Task: estimate the r2SCAN+D3(BJ) result for a Zr-on-In substitution (site 2 of 2) in InTeH (P1, triclinic) (1 in 8).
Answer: average nearest-neighbor distance at the 4-coordinate dopant site 2.548 Å and ΔV_atom/V_atom -2.639 %

Task: estimate the r²SCAN result for a N-on-O substitution in cubic spinel CuRh2O4 (1 in 16).
Answer: average nearest-neighbor distance at the 4-coordinate dopant site 1.939 Å

Task: estimate the r²SCAN result for S substituting for C (next to 4 Si) in GeSi5C2 (P3m1) (1 in 8) (remark: doubtful: the cell, or its vacuum, may be too small for this result).
Answer: average nearest-neighbor distance at the 4-coordinate dopant site 2.536 Å

Q: What does r2SCAN+rVV10 give for an Au-on-In substitution (site 2 of 2) in rhombohedral InSe (25% Au)?
A: The average nearest-neighbor distance at the 4-coordinate dopant site is 2.608 Å and the ΔV_atom/V_atom is 4.334 %.

Task: estimate the r²SCAN result for a Cl-on-Se substitution (next to 4 Zn) in HgZn3SSe3 (P1, triclinic) (1 in 12) (remark: doubtful: the cells may differ in a second way, such as a distortion that only some of them made, so their differences needn't come from the stated change).
Answer: average nearest-neighbor distance at the 4-coordinate dopant site 2.755 Å

Q: What does r²SCAN give for Fe substituting for Ni in YbNi2B2C (I4/mmm) (10% Fe)?
A: The average nearest-neighbor distance at the 4-coordinate dopant site is 2.003 Å and the ΔV_atom/V_atom is -0.022 %.

Task: estimate the r²SCAN result for a C-on-N substitution (site 1 of 8) in W5Cr3N8 (P3m1, trigonal) (12.5% C) (remark: doubtful: the cells may differ in a second way, such as a distortion that only some of them made, so their differences needn't come from the stated change).
Answer: average nearest-neighbor distance at the 4-coordinate dopant site 2.152 Å and ΔV_atom/V_atom -1.018 %

Task: estimate the r²SCAN result for a Ga-on-Cu substitution in orthorhombic Cu2ZnSiSe4 (1 in 8) (remark: doubtful: a label or description may not fit the structure that was computed).
Answer: average nearest-neighbor distance at the 4-coordinate dopant site 2.629 Å

Task: estimate the r²SCAN result for an As-on-Se substitution (next to 3 Cd and 1 Mg) in MgCd6ZnSe8 (I-4m2, tetragonal) (1 in 16).
Answer: average nearest-neighbor distance at the 4-coordinate dopant site 2.604 Å and ΔV_atom/V_atom 0.038 %